| Compound | Symmetry | Theory | Poisson's ratio (Hill average) | Longitudinal speed of sound in a polycrystal [km/s] | Transverse speed of sound in a polycrystal [km/s] | Elastic Debye temperature [K] | experimental value |
|---|---|---|---|---|---|---|---|
| Mo6RhGa | Pm-3 | PET-OMat-S (machine-learned potential) | 0.329 | 5.813 | 2.934 | 394.1 | - |
| NbIrSi | F-43m | DFT-LDA | 0.324 | 5.783 | 2.953 | 385.4 | - |
| Cu3AsSe4 | P-43m | MACE-MPA-0 (machine-learned potential) | 0.390 | 3.588 | 1.526 | 182.4 | Cu3AsSe4 (I-42m): longitudinal speed of sound 3.5 km/s (298 K, ultrasound), transverse speed of sound 2.1 km/s (298 K, ultrasound); Cu3AsSe4 (sphalerite, F-43m): Debye temperature 169 K |
| La-Ru-Al compound LaRuAl3 | #221 | GGA-PBEsol | 0.254 | 5.759 | 3.308 | 399.3 | - |